Compound  Space group  Method  Result
Ni5AuSe8  F-43m  DFT (r2SCAN)  electric field gradient V_zz at Au 0.00 ×10²¹ V/m²
orthorhombic silver manganese zirconium sulfide (AgMnZrS4)  Imma  DFT (r2SCAN)  electric field gradient V_zz at Zr 6.98 ×10²¹ V/m²; EFG asymmetry (Zr) 0.10; Zr quadrupolar coupling constant C_Q (absolute value) 29.7 MHz; highest zero-field quadrupole resonance frequency of the Zr nuclei 8.90 MHz
Ba2AuS  Pmmn  r2SCAN+rVV10  electric field gradient V_zz at S 0.36 ×10²¹ V/m²; EFG asymmetry (S) 0.75; S quadrupolar coupling constant C_Q (absolute value) 0.606 MHz; highest zero-field quadrupole resonance frequency of the S nuclei 0.330 MHz
CsNaSnBr4  P21/m  r2SCAN+rVV10  electric field gradient V_zz at Cs -6.26 ×10²¹ V/m²; EFG asymmetry (Cs) 0.60; Cs quadrupolar coupling constant C_Q (absolute value) 0.519 MHz; highest zero-field quadrupole resonance frequency of the Cs nuclei 0.107 MHz; electric field gradient V_zz at Na 0.62 ×10²¹ V/m²; EFG asymmetry (Na) 0.69